First-principles data

amorphous InGaZnO4, O atom (neighbours Ga at 1.79 Å (which has 4 O), Zn at 1.98 Å (3 O), In at 2.11 Å (6 O); 3.61 Å from the defect) at an O vacancy holding one H (charge -1; as H on metal; the missing O was bonded to 1 In, 1 Ga and 2 Zn; nearest metals Ga at 2.0 Å, In at 2.1 Å, Zn at 2.3 Å, Zn at 2.4 Å and In at 3.6 Å)
functional: HSE06 on r2SCAN geometries
remark: such values missed their lab check; a learned potential made the glass; it may ionize in a larger cell; metals trap two of the electrons, and in HSE06 such forms are almost never as stable as charge +1
¹⁷O QCC (C_Q): 4.74 MHz
EFG tensor asymmetry: 0.82